Simulation summary

When an In atom (with a share of the trapped electrons; neighbours O at 2.17, 2.18, 2.22 and 2.25 Å; nearest metal In at 2.94 Å; 3.19 Å from the defect) at interstitial H (charge -1; as a hydroxyl; nearest metals Zn at 2.2 Å, Ga at 2.2 Å, Ga at 2.6 Å, Zn at 2.8 Å and In at 3.1 Å) in InGaZnO4 in the amorphous state is calculated with r2SCAN ΔSCF (remark: not checked against measurements; a learned potential made the glass; metals trap two of the electrons, and in HSE06 such forms are almost never as stable as charge +1; includes a lasting rearrangement of the glass; without the cell's charged background, about 0.2 eV higher per unit of positive charge), the core-level In 3d binding-energy shift (relative to its element's mean in the defect-free film) is -0.07 eV.

We ran HSE06 ΔSCF on r2SCAN geometries on an In atom (with a share of the trapped electrons; neighbours O at 2.07, 2.27, 2.28 and 2.32 Å; nearest metal Zn at 2.56 Å; 1.97 Å from the defect) at an O vacancy holding one H (charge -1; as H on metal; the missing O was bonded to 1 In and 2 Zn; nearest metals Zn at 1.6 Å, Zn at 1.9 Å, In at 2.0 Å, Zn at 3.0 Å and Zn at 3.1 Å) in In-Ga-Zn oxide (amorphous, 1:1:2 metal atomic ratio) (remark: not checked against measurements; a learned potential made the glass; it may ionize in a larger cell; metals trap two of the electrons, and in HSE06 such forms are almost never as stable as charge +1; without the cell's charged background, about 0.2 eV higher per unit of positive charge) and found that its core-level In 3d binding-energy shift (relative to its element's mean in the defect-free film) is -0.81 eV.